First-principles data

At the transition-state theory on r2SCAN+rVV10 level, the reaction O-H* + GaMe3 → O-GaMe2* + CH4 (first ligand exchange) on Si(100)-(2×1), with one OH and one H on each dimer, and every OH on the same side of the row (1.18 nm² cell) (remark: this method missed its lab check on barriers) shows a log rate (base 10, s⁻¹ per free site) with the gas at 1 Torr as the initial state, at 100 °C of 0.9, a log rate (base 10, s⁻¹ per free site) with the gas at 1 Torr as the initial state, at 200 °C of 0.7, a log rate (base 10, s⁻¹ per free site) with the gas at 1 Torr as the initial state, at 300 °C of 0.7, a log rate (base 10, s⁻¹ per free site) with the gas at 1 Torr as the initial state, at 400 °C of 0.6, a log10 k (s⁻¹) for barrier crossing from the adsorbed state, 100 °C of 2.6 and a log10 k (s⁻¹) for barrier crossing from the adsorbed state, 200 °C of 4.8.

At the transition-state theory on HSE06-D3(BJ)//r2SCAN+rVV10 with a CCSD(T) cluster correction level, the etch step (*O)SiF3 + HF(g) → *OH + SiF4(g) (HF breaking the last Si-O back bond) on α-cristobalite SiO2(101) with 4.9 single silanols per nm² (1.63 nm² cell) (remark: r2SCAN+rVV10 missed its lab check on barriers) shows a log10 of the rate of passage through the TS in s⁻¹ per free site from the gas-phase reactant at 1 Torr and 25 °C of -11.6, a log10 of the rate of passage through the TS in s⁻¹ per free site from the gas-phase reactant at 1 Torr and 250 °C of -5.7, a log10 of the rate of passage through the TS in s⁻¹ per free site from the gas-phase reactant at 1 Torr and 600 °C of -2.5, a log₁₀ of the surface reaction rate constant k (s⁻¹) from the adsorbed state at 25 °C of -10.0, a log₁₀ of the surface reaction rate constant k (s⁻¹) from the adsorbed state at 250 °C of -0.5 and a log₁₀ of the surface reaction rate constant k (s⁻¹) from the adsorbed state at 600 °C of 4.6.